Calculated properties

Task: estimate the DFT (r2SCAN) result for CdS (space group P63mc) (wurtzite-type, stretched along [0001] with transverse and shear stresses relaxed to zero) (remark: not checked against measurements).
Answer: nominal tensile strain at the stress maximum 16.9 %

Q: What does hybrid DFT (HSE06) give for polar orthorhombic (Pca21) Hf0.5Zr0.5O2 with Ca on 3.12% of the cation sites and W on 3.12% of the cation sites (fully relaxed, one Hf15Zr15CaWO64 special quasirandom structure (SQS), single-domain, x_1 along the long axis and x_3 along P, with P referenced to fluorite) (remark: not checked against measurements)?
A: The piezoelectric coefficient d33 is -1.8 pm/V, the piezoelectric coefficient d31 is -7.3 pm/V, the piezoelectric coefficient d32 is -1.7 pm/V, the piezoelectric coefficient d15 is -5.2 pm/V, the piezoelectric coefficient d24 is 6.2 pm/V and the effective piezoelectric coefficient d33,f of a clamped film along c is -3.98 pm/V.

Task: estimate the HSE06 ΔSCF result for an added F atom (bonded to 1 Si at 1.61 Å; 1.8 Å into the amorphous SiO2 from the interface) at a Si dangling bond (backed by two O and one Si) with added F (charge 0; 1.6 Å into the amorphous SiO2 from the interface) in a stack of SiO2 on Si(111) (remark: atoms' shifts narrowly missed their lab check; one small model of the interface).
Answer: F 1s peak position in binding energy (zero at the Si VBM, one-point experimental calibration) 685.84 eV

Q: What does rev-vdW-DF2 give for atomic F on the Ru(10-11) surface (1.5 F atoms/nm², most stable site)?
A: The lowest of the three F normal-mode frequencies in a rigid host is 111 1/cm, the F local vibrational mode (LVM) frequency, middle of three, host frozen is 138 1/cm and the ν_max(F) (highest of 3 modes, fixed host) is 360 1/cm.